Computed values

the reaction MoHCp2* → MoCp2* + H* on Mo/N-terminated β-Mo2N(001) by harmonic transition-state theory on r²SCAN+rVV10//rev-vdW-DF2 (remark: the same calculation in rev-vdW-DF2 missed its lab check on barriers) => log10 of the forward rate constant in s⁻¹ at 200 °C 10.2, log10 of the forward rate constant in s⁻¹ at 300 °C 10.7, log10 of the forward rate constant in s⁻¹ at 400 °C 11.0, log10(k_rev/s⁻¹) at 300 °C, per site at unit coverages 9.4
Si dangling bond back-bonded to three C atoms near the SiO₂/4H-SiC(1-100) interface, 0.3 Å into the 4H-SiC from interface 2, total charge 0, reaction: Si• + H2 → Si-H + H by r²SCAN+rVV10 (remark: one path at one site in one model; the same calculation in HSE06 missed its lab check) => energy change from the isolated neutral dangling bond and gaseous H₂ to the initial state 0.01 eV, reaction energy ΔEr with non-interacting reactants and non-interacting products 0.84 eV